Q: What does MACE-MPA-0 (machine-learned potential) give for RuRh (P4/mmm)?
A: The ΔH$_{mix}$ from the Fm$\bar{3}$m end members Rh and Ru is 12.04 meV atom⁻¹.